DFT results

[r²SCAN] Fe₂Co₃Pt₃ (#47): site moments (Fe) = 3.28 μB
[r²SCAN] PtBeSi (#62): nearest neighbours (Pt–Be) = 2.28 Å, nearest neighbours (Be–Si) = 2.41 Å
[r²SCAN] Sc₃Pd₇Si₄ (#12): volume = 16 Å³ per atom
[r²SCAN] Sm-123 (Ba₂SmCu₃O₇): formation energy = -2.0 eV per atom
[r²SCAN+rVV10] Cu2ScTe3 (P21/m): reflectance (450 nm) = 35 %, reflectance (550 nm) = 30 %, reflectance (633 nm) = 26 %, reflectance (650 nm) = 25 %
[r²SCAN] FeCo₅Pt₆ (#71): theoretical band gap = 0.0 eV
[r²SCAN] Ca₂CuFeO₃Se (#129): bulk over shear modulus = 2.01, longitudinal sound speed = 5.98 km/s, transverse sound speed = 3.27 km/s, mean sound speed = 3.64 km/s, Debye temperature = 449 K, minimum lattice thermal conductivity = 1.2 W/(m K)
[r²SCAN] LaGdNi₄In₂ (#25): formation energy = -0.4 eV per atom
[r²SCAN+rVV10] C₃₀H₂₂N₂ (#2): energy above hull = 187 meV/atom, cohesive energy = 5.38 eV/atom, density = 1.38 g/cm³
[GW (G0W0@r²SCAN)] Cu₂ZnIn₂S₅ (#8): quasiparticle weight at valence top = 0.68, quasiparticle weight at conduction bottom = 0.76
[r²SCAN+rVV10] La₃RuTe (#62): elastic constant (C11) = 61.4 GPa, elastic constant (C12) = 42.3 GPa, elastic constant (C13) = 19.8 GPa, elastic constant (C22) = 67.8 GPa, elastic constant (C23) = 27.1 GPa, elastic constant (C33) = 74.9 GPa
[r²SCAN] Mg₂NbPd₃ (#123): colour CIELAB (L*) = 81, colour CIELAB (a*) = 8, colour CIELAB (b*) = 3, colour CIELAB (C*) = 8
[r²SCAN+rVV10] Hg₂GePo₄ (#82): wavelength (dip in reflectance) = 420 nm, reflectance (dip in reflectance) = 39 %
[r²SCAN+rVV10] C₄H₂N₅O₆Rb (#7): energy above hull = 517 meV/atom, cohesive energy = 4.74 eV/atom, density = 2.37 g/cm³
[r²SCAN+rVV10] Bi₂TeS₂ (#160): hole mass (in the ab plane) = 0.61 m_e, hole mass (along c) = 1.1 m_e
[r²SCAN] Ca₂La₂Pd₃ (#166): formation energy = -0.7 eV per atom